RuAl2 in I4/mmm, no. 139, (1 0 0) slab, 12.5 Å thick film by DFT (PBE) -> work function φ 4.3 eV
Co2FeSi in Fm-3m, no. 225, (1 1 0) slab, 7.9 Å thick film by DFT (PBE) -> surface energy per unit area 1.9 J m⁻²
chalcopyrite CdSiAs2, (1 1 0) slab, 6.3 Å thick film by HSE06@PBE -> calculated band gap E_g 1.0 eV; vs expt.: bulk CdSiAs2 (chalcopyrite, I-42d): band gap 1.55 eV (298 K, direct)
WSSe, Cr substituting for W in a sheet, 14.3% Cr by DFT (PBEsol) (remark: doubtful) -> E_vac − E_VBM 5.1 eV
Ga2Al2NAsP2 in Pm, no. 6 by PET-MAD-S 1.6 (machine-learned potential) -> mixing energy relative to Ga2Al2NP3 and Ga2Al2NAs3 in the Pm structure 11.42 meV/atom
MoP, (11-20) film, about 10 Å thick by DFT (PBE) -> DOS within ~0.2 eV of E_F 0.899 states/eV per atom
TlGaSe2 in I4/mcm by GW (G₀W₀@PBE) -> calculated band gap E_g 1.0 eV; vs expt.: TlGaSe2 (monoclinic, C2/c): band gap 1.95 eV (indirect)
diamond-cubic Ge in Fd-3m, (001) surface, 17.1 Å film, hydrogen-capped by DFT (PBEsol) -> E_vac − E_VBM 4.4 eV
Tl2AlInSe4 in I-42m, (100) surface, 4.0 Å film by rev-vdW-DF2 -> E_vac − E_VBM 5.7 eV
CaMoO4 in I41/a, (001) surface, 11.1 Å film by PET-OMAD-S (machine-learned potential) -> surface energy per unit area 0.5 J m⁻²
In5PAs4 in R3m, no. 160, Ge_As (site 1 of 4), 6.25% Ge doping by HSE03 -> calculated HOMO-LUMO gap 0.000 eV
SnSi5 in Imm2, no. 44 by PW91 (remark: doubtful: it includes the strain energy of another functional's geometry) -> enthalpy of formation 0.1 eV atom⁻¹
In4As3P in P-43m, no. 215, neutral V_P, 32 atoms per supercell, pure elements as reference by DFT (PBE) -> defect formation enthalpy ΔH_f 2.5 eV
InGaSb2 in P3m1, (11-20) surface, 8.9 Å film by DFT (PBE) -> E_vac − E_CBM 3.6 eV
LaY2BiSe4 in P4/mmm, no. 123 by DFT-LDA -> average volume per atom 25 A^3/atom
InGaN2 in Pmn2_1, no. 31, (1 0 0) slab, 5.1 Å thick film by HSE06@PBE -> E_vac − E_CBM 4.6 eV
YLuO3 in P3m1, (11-20) surface, 5.5 Å film by r2SCAN meta-GGA -> average nearest-neighbor distance ⟨d_NN⟩ 2.130 Å, height difference between the highest and lowest nuclei in the film 4.150 Å, shortest interatomic distance 2.045 Å
Cd2SSe in P3m1, no. 156, (11-20) slab, 4.3 Å thick film by DFT (PBE) -> surface energy per unit area 0.2 J m⁻²
MoVS4 in Pmma, no. 51, nanosheet, 1 monolayer by PBE+D3(BJ) -> calculated band gap E_g 0.0 eV
AgPbSn in Fmmm, (110) surface, 9.9 Å film by DFT (PBEsol) (remark: doubtful) -> DOS within ~0.2 eV of E_F 0.450 states/eV per atom
RuCu2Al6 in P-3m1 by PW91 -> DOS within ~0.4 eV of E_F 0.382 states/eV per atom
InAl3PAs3 in Pm by DFT (PBEsol) -> average distance between Al and its 4 nearest neighbours 2.444 Å
HgZnS2 in P3m1, no. 156, (11-20) slab, 3.9 Å thick film by HSE06@PBE -> E_vac − E_VBM 6.8 eV
Sr2HfTiO6 in I4/m, no. 87 by DFT (PBE) -> a 5.660 Å, unit-cell parameter c 8.116 Å, ρ_calc 6.355 g/cm^3, average nearest-neighbor distance ⟨d_NN⟩ 2.118 Å, shortest interatomic distance 1.978 Å